Computed values

Compound & Symmetry & System & Functional & Result \\
\hline
Ra2GeO4 & Pnma, No. 62 & - & r²SCAN & shear modulus 23 GPa; Young's modulus 62 GPa \\
Bi2Mg16Cd7Te23 & P1, No. 1 & - & HSEsol & theoretical band gap with spin-orbit coupling 0.92 eV \\
CsNb5W4Si18N36 & P-6 & - & r²SCAN & shear modulus 43 GPa; Young's modulus 107 GPa \\
Ba24Ca24Mg23Si3P46 & Cm, No. 8 & without spin polarization & LAK & density 3.26 g/cm³ \\